{"compound": "IrRu3Zr4", "space_group": "Pmmm, no. 47", "method": "r2SCAN", "calculated bandgap energy [eV]": 0.00}
{"compound": "Ga2SbOCl7", "space_group": "P21/m, no. 11", "method": "r2SCAN+rVV10", "average partial charge on gallium by Bader partitioning [e]": 1.73, "average partial charge on antimony by Bader partitioning [e]": 1.79, "average partial charge on oxygen by Bader partitioning [e]": -1.30, "average partial charge on chlorine by Bader partitioning [e]": -0.56}